Calculated properties

compound & symmetry & theory & result & lab value \\
\hline
Mn4Ca2As3P & P4mm & r²SCAN+rVV10 & largest atomic moment 3.76 μB; magnetisation 0.00 T; lead of parallel spins over the best other order -371 meV per magnetic atom & - \\
NaNH2 & Amm2 & DFT-HSE06 & theoretical band gap 3.52 eV & - \\
GeSiCl & P-3m1 & r²SCAN+rVV10 & density-of-states mass of the electrons 3.27 mₑ; electron mass in the lightest direction 0.22 mₑ; electron mass in the heaviest direction 32.19 mₑ; electrons' distance to the next band at their edge 0.45 eV; density-of-states mass of the holes 1.38 mₑ; hole mass in the lightest direction 0.37 mₑ & - \\
antifluorite Mg2Ge & Fm-3m & DFT-HSE06 & theoretical least direct gap 1.75 eV & smallest direct gap 1.64 eV (antifluorite, E0 transition at k = 0, tentative assignment, electroreflectance) \\
Te2SO7 & Pmn2_1 & DFT-r2SCAN & electronic permittivity 3.80 & - \\
Nb2LaSrO6 & Fm-3m & DFT-r2SCAN & net magnetic moment 0.00 μB/atom & - \\
CdLiF3 & R3c & DFT-r2SCAN & Fröhlich coupling α of the electrons 3.39; binding of the electrons' large polaron 188.0 meV; Fröhlich coupling α of the holes 10.48; mean energy of the longitudinal polar phonons 53 meV; electronic permittivity behind the polarons 2.41; static permittivity behind the polarons 7.9 & - \\
TaIrTe4 & P2_1/m & r²SCAN+rVV10 & formation energy -0.41 eV/atom & - \\